bismuth scandium oxide BiScO3 (space group Pcca) by revTPSS (remark: doubtful: it includes the strain energy of another functional's geometry) -> ΔEf -2.3 eV/atom
K2TeI6 (space group R-3) by rVV10 -> ΔEf -1.1 eV/atom
copper cadmium titanium telluride Cu2CdTiTe4 (space group I-42m) by DFT (PBEsol) -> ΔEf -0.2 eV/atom
strontium calcium copper arsenide SrCaCu2As2 (space group P-3m1) by DFT (PBEsol) -> ΔEf -0.8 eV/atom
zirconium titanium carbide Zr2Ti2C3 (space group C2/m) by DFT (PBEsol) -> ΔEf -0.9 eV/atom
manganese germanide MnGe2 (space group P4/mmm), spin-polarized, FM by DFT (PBEsol) -> ΔEf -0.1 eV/atom
zinc vanadium oxide Zn3V2O8 (space group C2/m) by HSE06 hybrid DFT -> ΔEf -2.0 eV/atom
Sb2Ga2S3Te3 (space group R3m) by PET-MAD-S 1.6 (machine-learned potential) (remark: doubtful: it includes the strain energy of another functional's geometry) -> ΔEf -0.3 eV/atom
Fe7Ni3 (space group C2/m) by DFT-LDA (remark: doubtful: it includes the strain energy of another functional's geometry) -> ΔEf 0.1 eV/atom
PdGeSi (space group P4/nmm) by HSE06 hybrid DFT (remark: doubtful: it includes the strain energy of another functional's geometry) -> ΔEf -0.2 eV/atom
Y2Pd5PtSi (space group Cm) by r2SCAN meta-GGA -> ΔEf -1.0 eV/atom
Sc2CuAl3 (space group P3m1) by r2SCAN+D3(BJ)-ATM -> ΔEf -0.5 eV/atom
CeSF (space group P4/nmm) by DFT (PBEsol) -> ΔEf -2.9 eV/atom
ZrTaCSn (space group P3m1), P3m1 ordered phase, 17% dissimilar pairs by MACE-MPA-0 (machine-learned potential) -> ΔEf -0.6 eV/atom
titanium nitride Ti4N (space group Cmce) by GAM (remark: doubtful: it includes the strain energy of another functional's geometry) -> ΔEf -0.5 eV/atom
barium zirconium palladium antimonide BaZrPd2Sb2 (space group P-3m1) by HSE06 hybrid DFT (remark: doubtful: it includes the strain energy of another functional's geometry) -> ΔEf -1.1 eV/atom
Pt7Si (space group Fm-3m) by TM (remark: doubtful: it includes the strain energy of another functional's geometry) -> ΔEf -0.2 eV/atom
V-Re compound VRe7 (space group P4/mmm) by HSE06 hybrid DFT -> ΔEf 0.0 eV/atom
ZnGeO3 (space group P2_1/m) by rev-vdW-DF2 -> ΔEf -1.7 eV/atom
Sc-Hf-Zr compound Sc6HfZr (space group Pmm2) by AM05 (remark: doubtful: it includes the strain energy of another functional's geometry) -> ΔEf 0.0 eV/atom
ScSbRu2O6 (space group C2/m) by DFT-LDA (remark: doubtful: it includes the strain energy of another functional's geometry) -> ΔEf -1.5 eV/atom
TiPt2S3Se3 (space group R3) by rev-vdW-DF2 -> ΔEf -0.7 eV/atom
V-Sn compound VSn2 (space group I4/mcm) by SevenNet-l3i5 (machine-learned potential) -> ΔEf 0.0 eV/atom
Bi2TeO6 (space group Cmce) by DFT (PBEsol) -> ΔEf -1.3 eV/atom